Simulation summary

* MnSnF4 (C2): HSE06 computed 1L band gap 5.09 eV
* AgMnCl4 (C2/c): HSE06 computed 1L band gap 1.47 eV
* TlInGe2Br8 (P-1): HSE06 computed 1L band gap 3.41 eV
* LiGa(NH2)4 (P2_1): HSE06 computed 1L band gap 4.50 eV
* nickel disulfide (R-3m): r2SCAN+rVV10 computed 1L band gap 0.61 eV, computed smallest direct gap of the isolated layer 1.16 eV
* Ag2PdBr8 (C2/m): r2SCAN+rVV10 computed 1L band gap 0.68 eV, computed smallest direct gap of the isolated layer 0.68 eV
* Ag2ZrTe3 (P2_1/m): r2SCAN+rVV10 computed 1L band gap 0.41 eV, computed monolayer band gap with spin-orbit coupling 0.39 eV
* PtGe2Te2Se2 (C2/m): HSE06 computed 1L band gap 1.40 eV
* TaVSe3 (C2/m): HSE06 computed 1L band gap 0.32 eV
* GaSeF (Pnnm): HSE06 computed 1L band gap 4.19 eV
* Zr2TiS6 (C2/m): HSE06 computed 1L band gap 1.51 eV
* KLiPbS2 (C2/m): HSE06 computed 1L band gap 3.02 eV